First-principles data

alpha-Al2O3 [R-3c], As on Al's site, charge -1, spin 1/2, about C3 symmetry, nucleus: Al with 6 O at 1.79 to 1.99 Å, 3.94 Å from the atom with the most spin, mean of 3 alike by HSE06 (remark: the isotropic part lacks core polarization) => isotropic ²⁷Al hyperfine coupling a 1.83 MHz, axial ²⁷Al hyperfine coupling b (A∥ = a + 2b) 0.39 MHz
wurtzite AlN [P63mc], O on N's site, charge 0, spin 1/2, about Cs symmetry, nucleus: Al with 3 N at 1.86 to 1.87 Å and 1 O at 1.87 Å, 3.2 Å from the atom with the most spin by HSE06 (remark: this charge is never the stable one; the isotropic part lacks core polarization) => isotropic ²⁷Al hyperfine coupling a 17.7 MHz, axial ²⁷Al hyperfine coupling b (A∥ = a + 2b) 1.55 MHz